DFT results

formula  space group  system  functional  remark  result
Sr2NbN3  C2/c, monoclinic  P at the N position (site 3 of 4), 1 out of 12  optB88-vdW  -  computed widest gap near the Fermi level 2.017 eV; computed gap between filled and empty levels 2.017 eV
Mg4GaSn  P4/mmm, tetragonal  (101) facet, slab thickness = 11.4 Å  HSE06  -  work function 3.7 eV
Ag4Cu5  -  (001) film, about 12 Å thick ({531} on the underlying cubic axes), with Pt for the outermost Ag  HSE06  -  density of states within about 0.2 eV of the Fermi level 0.243 states/eV per atom
AsP  C2/m, monoclinic  free-standing 2D crystal, 1 monolayer  SevenNet-0 (machine-learned potential)  doubtful: it includes the strain energy of another functional's geometry  formation energy 0.0 eV/atom
MoIr7  Fm-3m, cubic  Pd at the Ir position (next to 12 Ir), 1 out of 28  MACE-MPA-0 (machine-learned potential)  -  substitution energy 0.4 eV
Al6Ge5  R-3c, rhombohedral  Co at the Al position, 1 out of 24  LDA  doubtful: it includes the strain energy of another functional's geometry  substitution energy 1.1 eV
Zr2Ta2MoC5  C2/m, monoclinic  -  HSE03  -  density of states within about 0.4 eV of the Fermi level 0.240 states/eV per atom
MoRh4Pt4  I4/mmm, tetragonal  (100) facet, slab thickness = 16.3 Å  r2SCAN+SOC  -  work function 5.1 eV
PdAuIn2  P-3m1  (10-10) surface, 3.6 Å film  r2SCAN  doubtful  work function 4.1 eV
Sn3Pt2S8Se2  P3m1  neutral S vacancy (site 3 of 8), 60-atom cell, from the pure elements  rev-vdW-DF2  doubtful: it includes the strain energy of another functional's geometry  formation energy 1.8 eV
germanium(IV) sulfide  I-42d, tetragonal  Te at the S position, 3.12% Te doping  HSE06  -  lattice constant a 5.769 Å; lattice constant c 9.047 Å; mean distance from the doped site to its 2 nearest neighbours 2.537 Å; change in volume per atom 1.676 %
ZrTa4C3  P63/mmc, hexagonal  Sn at the Ta position (6-fold site), 4.17% Sn doping  PBEsol  -  density of states within about 0.4 eV of the Fermi level 0.498 states/eV per atom